DFT results

According to DFT-r2SCAN, NaSr2AlP3 (space group #12) (T = 300 K) has a lattice contribution to the thermal conductivity along a within one grain of size 100 nm of 0.85 W/(m K), a lattice thermal conductivity along the b axis within a single 100 nm grain of 1.1 W/(m K) and a c-axis lattice thermal conductivity of a single 100 nm grain of 0.87 W/(m K).

According to r2SCAN+rVV10, tetragonal BiOCl (space group P4/nmm) (at 600 K) has a lattice contribution to the thermal conductivity along a within one grain of size 100 nm of 2.3 W/(m K), a lattice thermal conductivity along the b axis within a single 100 nm grain of 2.3 W/(m K) and a c-axis lattice thermal conductivity of a single 100 nm grain of 0.56 W/(m K).

At the DFT-r2SCAN level, CuSb3(PO4)6 (space group #146) (T = 300 K) shows a lattice contribution to the thermal conductivity along a within one grain of size 100 nm of 1.6 W/(m K), a lattice thermal conductivity along the b axis within a single 100 nm grain of 1.6 W/(m K) and a c-axis lattice thermal conductivity of a single 100 nm grain of 1.6 W/(m K).

According to DFT-r2SCAN, ZnIn2SnP4 (space group #121) (T = 300 K) has a lattice contribution to the thermal conductivity along a within one grain of size 100 nm of 10 W/(m K), a lattice thermal conductivity along the b axis within a single 100 nm grain of 10 W/(m K) and a c-axis lattice thermal conductivity of a single 100 nm grain of 9.5 W/(m K).

According to DFT-r2SCAN, Sc3C4 (space group #128) (T = 600 K) (remark: metallic, and in good metals electrons carry most of the heat; the lattice part leaves out scattering by electrons, so may be too high) has a lattice contribution to the thermal conductivity along a within one grain of size 100 nm of 3.6 W/(m K), a lattice thermal conductivity along the b axis within a single 100 nm grain of 3.6 W/(m K) and a c-axis lattice thermal conductivity of a single 100 nm grain of 2.3 W/(m K).

According to DFT-r2SCAN, Ruddlesden-Popper K3Zn2F7 (T = 300 K) has a lattice contribution to the thermal conductivity along a within one grain of size 100 nm of 2.1 W/(m K), a lattice thermal conductivity along the b axis within a single 100 nm grain of 2.1 W/(m K) and a c-axis lattice thermal conductivity of a single 100 nm grain of 1.1 W/(m K).

According to DFT-r2SCAN, ScSeS (space group P-1) (at 600 K) has a lattice contribution to the thermal conductivity along a within one grain of size 100 nm of 1.3 W/(m K), a lattice thermal conductivity along the b axis within a single 100 nm grain of 1.4 W/(m K) and a c-axis lattice thermal conductivity of a single 100 nm grain of 1.1 W/(m K).

According to r2SCAN+rVV10, YPSe2S2 (space group #2) (T = 300 K) has a lattice contribution to the thermal conductivity along a within one grain of size 100 nm of 2.0 W/(m K), a lattice thermal conductivity along the b axis within a single 100 nm grain of 1.7 W/(m K) and a c-axis lattice thermal conductivity of a single 100 nm grain of 0.49 W/(m K).